formula & symmetry & system & functional & remark & overall reaction energy, normalized per atom removed [eV] \\
\hline
fluorinated α-Al$_2$O$_3$(0001), θ(F) = 10.2 nm⁻² & - & reaction Al* + 3 F* + TMEDA(g) → Al vacancy + AlF3(TMEDA)(g) (TMEDA = tetramethylethylenediamine) at a top Al atom (originally bonded to 3 F and 3 O), on a reconstructed surface, cell area 1.37 nm² & HSE06-D3(BJ)//r2SCAN+rVV10 & not checked against measurements; the starting site has a lower form; the surface has many rebuilt forms, and lower ones may exist & 2.42 \\
α-AlF$_3$(01$\bar{1}$2) carrying one AlF$_3$ adspecies & - & reaction Al* + 3 F* + 2 CH3SH(g) → AlF(SCH3)2(g) + 2 HF(g) at the added Al atom (originally bonded to 5 F), simulation cell with a 1.92 nm² cross-section parallel to the surface & HSE06-D3(BJ)//r2SCAN+rVV10 & r2SCAN+rVV10 missed its lab check on which materials etch & 4.49 \\
periodic bulk crystal of ZrF$_4$ & C2/c & etch reaction ZrF4(s) + 3 HCOOH(g) → ZrF(HCOO)3(g) + 3 HF(g) & r2SCAN+rVV10 & - & 3.09 \\
(0001) LaF$_3$ surface & - & reaction La* + 3 F* + HCl(g) → La vacancy + LaF2Cl(g) + HF(g) at a top La atom (originally bonded to 9 F), simulation cell with a 1.33 nm² cross-section parallel to the surface & ωB97M-V//r2SCAN+rVV10 & r2SCAN+rVV10 missed its lab check on which materials etch & 6.49 \\